DFT results

Compound  Space group  Method  Result
LiNpO₆P  P1̄  r²SCAN+U  energy above the convex hull 0.0 meV per atom; density ρ 5.13 g cm⁻³
ZnPtSr₂  P2₁/m  DFT-r2SCAN  bare conduction-electron plasma energy E_p 3.79 eV; minimum unscreened ħω_p over polarizations 2.80 eV; ħω of the lowest plasmon 6.64 eV; quasi-static Q_LSPR (−ε_1/ε_2) at 633 nm 0.18; solar absorptance at zero transmittance 44 %; daylight transmission at 10 nm thickness 39 %